{"compound": "Ba2LaGaTe5", "space_group": "P-1, No. 2", "method": "r²SCAN+rVV10", "field gradient Vzz (La) [×10²¹ V/m²]": 1.83, "field gradient's asymmetry (La)": 0.87, "quadrupole coupling size (La) [MHz]": 9.10, "highest NQR line (La) [MHz]": 1.79, "field gradient Vzz (Ga) [×10²¹ V/m²]": 3.83, "field gradient's asymmetry (Ga)": 0.97}
{"compound": "C15H15N3O2S", "space_group": "P-1, No. 2", "method": "r²SCAN+rVV10", "field gradient Vzz (S) [×10²¹ V/m²]": 21.6, "field gradient's asymmetry (S)": 0.51, "quadrupole coupling size (S) [MHz]": 36.3, "highest NQR line (S) [MHz]": 18.9}
{"compound": "SrMn2PN2", "space_group": "P21", "method": "DFT (r2SCAN)", "field gradient Vzz (Sr) [×10²¹ V/m²]": 7.15, "field gradient's asymmetry (Sr)": 0.47, "quadrupole coupling size (Sr) [MHz]": 52.7, "highest NQR line (Sr) [MHz]": 8.62, "field gradient Vzz (P) [×10²¹ V/m²]": -3.53, "field gradient's asymmetry (P)": 0.58}
{"compound": "MnFeZnN", "space_group": "R3m, No. 160", "method": "DFT (r2SCAN)", "field gradient Vzz (Mn) [×10²¹ V/m²]": 0.88, "field gradient's asymmetry (Mn)": 0.06, "quadrupole coupling size (Mn) [MHz]": 7.06, "highest NQR line (Mn) [MHz]": 2.12, "field gradient Vzz (Fe) [×10²¹ V/m²]": 3.60, "field gradient's asymmetry (Fe)": 0.30}
{"compound": "YPuBr5", "space_group": "P21/m", "method": "r²SCAN+rVV10", "field gradient Vzz (Y) [×10²¹ V/m²]": -2.86, "field gradient's asymmetry (Y)": 0.18}
{"compound": "MgZrNi2Sb2", "space_group": "I-42d, No. 122", "method": "DFT (r2SCAN)", "field gradient Vzz (Sb) [×10²¹ V/m²]": -7.92, "field gradient's asymmetry (Sb)": 0.78, "quadrupole coupling size (Sb) [MHz]": 104, "highest NQR line (Sb) [MHz]": 28.6}
{"compound": "Ca2Cu3Ge", "space_group": "P63/mmc, No. 194", "method": "DFT (r2SCAN)", "field gradient Vzz (Ca) [×10²¹ V/m²]": -0.29, "field gradient's asymmetry (Ca)": 0.00, "quadrupole coupling size (Ca) [MHz]": 0.287, "highest NQR line (Ca) [MHz]": 0.062, "field gradient Vzz (Cu) [×10²¹ V/m²]": -2.85, "field gradient's asymmetry (Cu)": 0.67}
{"compound": "Cs2SrCeSe4", "space_group": "P2/m", "method": "r²SCAN+rVV10", "field gradient Vzz (Sr) [×10²¹ V/m²]": 3.03, "field gradient's asymmetry (Sr)": 0.49, "quadrupole coupling size (Sr) [MHz]": 22.4, "highest NQR line (Sr) [MHz]": 3.65, "field gradient Vzz (Ce) [×10²¹ V/m²]": 8.81, "field gradient's asymmetry (Ce)": 0.80}
{"compound": "Ba2PtAu6Zn", "space_group": "C2/m, No. 12", "method": "DFT (r2SCAN)", "field gradient Vzz (Ba) [×10²¹ V/m²]": 5.26, "field gradient's asymmetry (Ba)": 0.14, "quadrupole coupling size (Ba) [MHz]": 30.0, "highest NQR line (Ba) [MHz]": 15.1, "field gradient Vzz (Zn) [×10²¹ V/m²]": -7.30, "field gradient's asymmetry (Zn)": 0.20}
{"compound": "ordered Sr3Sb0.5AsP0.5", "space_group": "P21/c, No. 14", "method": "r²SCAN+rVV10", "field gradient Vzz (Sb) [×10²¹ V/m²]": 13.4, "field gradient's asymmetry (Sb)": 0.67, "quadrupole coupling size (Sb) [MHz]": 176, "highest NQR line (Sb) [MHz]": 49.1, "field gradient Vzz (As) [×10²¹ V/m²]": -4.10, "field gradient's asymmetry (As)": 0.73}
{"compound": "TmRu2Ge2", "space_group": "I4/mmm, No. 139", "method": "DFT (r2SCAN)", "field gradient Vzz (Ru) [×10²¹ V/m²]": 4.51, "field gradient's asymmetry (Ru)": 0.00, "quadrupole coupling size (Ru) [MHz]": 50.1, "highest NQR line (Ru) [MHz]": 15.0, "field gradient Vzz (Ge) [×10²¹ V/m²]": 6.11, "field gradient's asymmetry (Ge)": 0.00}
{"compound": "Ba3ThSe7", "space_group": "Imm2", "method": "r²SCAN+rVV10", "field gradient Vzz (Th) [×10²¹ V/m²]": -10.7, "field gradient's asymmetry (Th)": 0.73, "quadrupole coupling size (Th) [MHz]": 807, "highest NQR line (Th) [MHz]": 223}
{"compound": "Rb3TlTe2O8", "space_group": "P-3m1", "method": "DFT (r2SCAN)", "field gradient Vzz (Tl) [×10²¹ V/m²]": -4.76, "field gradient's asymmetry (Tl)": 0.00, "field gradient Vzz (Te) [×10²¹ V/m²]": -3.72, "field gradient's asymmetry (Te)": 0.00}
{"compound": "BaSrPt10", "space_group": "Pmmm", "method": "DFT (r2SCAN)", "field gradient Vzz (Ba) [×10²¹ V/m²]": 11.0, "field gradient's asymmetry (Ba)": 0.00, "quadrupole coupling size (Ba) [MHz]": 62.9, "highest NQR line (Ba) [MHz]": 31.4, "field gradient Vzz (Sr) [×10²¹ V/m²]": 6.86, "field gradient's asymmetry (Sr)": 0.03}
{"compound": "Sr2Au2Sb", "space_group": "Immm", "method": "r²SCAN+rVV10", "field gradient Vzz (Sr) [×10²¹ V/m²]": 3.91, "field gradient's asymmetry (Sr)": 0.07, "quadrupole coupling size (Sr) [MHz]": 28.8, "highest NQR line (Sr) [MHz]": 4.80, "field gradient Vzz (Sb) [×10²¹ V/m²]": -21.2, "field gradient's asymmetry (Sb)": 0.16}
{"compound": "EuGe3", "space_group": "P63/mmc", "method": "DFT (r2SCAN)", "field gradient Vzz (Eu) [×10²¹ V/m²]": 4.38, "field gradient's asymmetry (Eu)": 0.07, "quadrupole coupling size (Eu) [MHz]": 95.6, "highest NQR line (Eu) [MHz]": 28.6, "field gradient Vzz (Ge) [×10²¹ V/m²]": 6.56, "field gradient's asymmetry (Ge)": 0.14}
{"compound": "Sc3NiCu2", "space_group": "Cmmm, No. 65", "method": "DFT (r2SCAN)", "field gradient Vzz (Ni) [×10²¹ V/m²]": -0.84, "field gradient's asymmetry (Ni)": 0.55, "quadrupole coupling size (Ni) [MHz]": 3.30, "highest NQR line (Ni) [MHz]": 1.73, "field gradient Vzz (Cu) [×10²¹ V/m²]": 0.18, "field gradient's asymmetry (Cu)": 0.68}
{"compound": "RbK2LaF6", "space_group": "R3, No. 146", "method": "DFT (r2SCAN)", "field gradient Vzz (Rb) [×10²¹ V/m²]": 2.19, "field gradient's asymmetry (Rb)": 0.00, "quadrupole coupling size (Rb) [MHz]": 7.06, "highest NQR line (Rb) [MHz]": 3.53, "field gradient Vzz (La) [×10²¹ V/m²]": 5.04, "field gradient's asymmetry (La)": 0.00}
{"compound": "C13H14Cl2N2Zn", "space_group": "P21/m", "method": "r²SCAN+rVV10", "field gradient Vzz (N) [×10²¹ V/m²]": -5.78, "field gradient's asymmetry (N)": 0.04, "quadrupole coupling size (N) [MHz]": 2.86, "highest NQR line (N) [MHz]": 2.17, "field gradient Vzz (Zn) [×10²¹ V/m²]": 3.55, "field gradient's asymmetry (Zn)": 0.27}
{"compound": "YScSb2", "space_group": "R-3m, No. 166", "method": "r²SCAN+rVV10", "field gradient Vzz (Y) [×10²¹ V/m²]": 0.29, "field gradient's asymmetry (Y)": 0.00, "field gradient Vzz (Sc) [×10²¹ V/m²]": -0.05, "field gradient's asymmetry (Sc)": 0.00, "quadrupole coupling size (Sc) [MHz]": 0.263, "highest NQR line (Sc) [MHz]": 0.056}
{"compound": "NiPd2As4", "space_group": "C2/m, No. 12", "method": "DFT (r2SCAN)", "field gradient Vzz (Ni) [×10²¹ V/m²]": 2.20, "field gradient's asymmetry (Ni)": 0.23, "quadrupole coupling size (Ni) [MHz]": 8.63, "highest NQR line (Ni) [MHz]": 4.35}
{"compound": "LaGa6", "space_group": "P4/nbm", "method": "DFT (r2SCAN)", "field gradient Vzz (La) [×10²¹ V/m²]": -1.99, "field gradient's asymmetry (La)": 0.00, "quadrupole coupling size (La) [MHz]": 9.92, "highest NQR line (La) [MHz]": 2.13}
{"compound": "LuNiBC", "space_group": "P4/nmm", "method": "DFT (r2SCAN)", "field gradient Vzz (Lu) [×10²¹ V/m²]": 9.10, "field gradient's asymmetry (Lu)": 0.00, "quadrupole coupling size (Lu) [MHz]": 768, "highest NQR line (Lu) [MHz]": 165, "field gradient Vzz (Ni) [×10²¹ V/m²]": 4.21, "field gradient's asymmetry (Ni)": 0.00}
{"compound": "YNiP", "space_group": "P63/mmc", "method": "DFT (r2SCAN)", "field gradient Vzz (Y) [×10²¹ V/m²]": -1.35, "field gradient's asymmetry (Y)": 0.00, "field gradient Vzz (Ni) [×10²¹ V/m²]": 5.05, "field gradient's asymmetry (Ni)": 0.00, "quadrupole coupling size (Ni) [MHz]": 19.8, "highest NQR line (Ni) [MHz]": 9.89}